With r2SCAN+rVV10 on r2SCAN geometries, we obtain for decohesion at a (111) layer of platinum atoms substituting for iridium in cubic Ir (space group Fm-3m) (Γ_Pt = 3.91 nm⁻² (1 per 4 primitive 2D cells), cell charge q = 0, cleaved between atomic planes spaced by 2.22 Å) (remark: not checked against measurements) a change in the rigid work of separation per Pt atom (from the pure crystal's) of -0.56 eV, a peak traction (in rigid separation, estimated at r2SCAN's peak opening) of 42.0 GPa and a relative change in the peak traction (from the pure crystal's, estimated at r2SCAN's peak opening) of -6.9 %.